Simulation summary

* ZrCo₃B₂ (R3̄m), Y-for-Zr substitution (site 1 of 2), 1 in 6: OFR2 D(E) averaged from about 0.4 eV below to about 0.4 eV above E_F 0.585 states/eV per atom
* Hf₂Ir₂Co₂InAl (P4̄m2), Zn-for-Co substitution, 1 in 8: DFT (r2SCAN) D(E) averaged from about 0.4 eV below to about 0.4 eV above E_F 0.324 states/eV per atom, spin polarization P close to the Fermi level 57.35 %, cell spin magnetic moment 7.016 μB, maximum spin magnetic moment on a single atom 1.370 μB